DFT results

Task: estimate the DD-r2SCAN result for Li on Hf's site in monoclinic HfO2 [P21/c] (net spin 3 μB at charge +2 and 2 μB at charge +1) (remark: the same atoms are lower as another defect; the spin is unsure).
Answer: configuration-coordinate difference ΔQ between the q = +2 and q = +1 equilibrium geometries 3.39 amu^½ Å and largest atomic displacement between the +2 and +1 charge states 0.15 angstrom